Simulation summary

[DFT-r2SCAN] Au₃Li [#123]: room-temperature resistivity = 4.7 μΩ-cm
[DFT-r2SCAN] In2NAs [P3m1], -1.5% biaxial strain in the (10-10) plane (remark: doubtful): room-temperature resistivity = 68.4 μΩ-cm
[DFT-PBEsol] Ta2ZrMoP4 [Pmm2] (remark: doubtful): room-temperature resistivity = 40.3 μΩ-cm
[DFT-r2SCAN] HfNbPd₄ [#47], in the TaNbPd₄ lattice: room-temperature resistivity = 16.4 μΩ-cm